Crystal, Space group, Case, Functional, Calculated VBM–CBM gap [eV]
C6H4BClF3AsO2, "C2/c, No. 15", -, N12-SX, 3.77
AlAg2NaCl6, "R3, No. 146", (10-10) in-plane biaxial strain of +2.4%, HSE06, 4.25